Computed values

Within DD-PBE0 on HSE06 geometries, a Ga substitutional on Si neighboring a Ga substitutional on Si (Ga(Si)–Ga(Si)) in 4H-SiC (4H, charge -1, S=1/2, pair of h-site Si positions, nearly Cs-symmetric) is found to have a summed spin population Σρ(C) of 0.90 electrons, a summed spin population Σρ(Ga) of 0.06 electrons and a summed spin population Σρ(Si) of 0.04 electrons.